Simulation summary

formula; case; functional; remark; transition level above valence band of 4H-SiC (+2/0) [eV]; transition level above valence band of 4H-SiC (+1/0) [eV]
near-interface V_O at the 4H-SiC(11-20)/SiO2 interface; site in the amorphous SiO2 film, 3.0 Å off interface 2, CN = 2 (Si); TASK; "one site in one model; one charge is only metastable; the same calculation in HSE06 missed its lab check"; -0.17; -0.66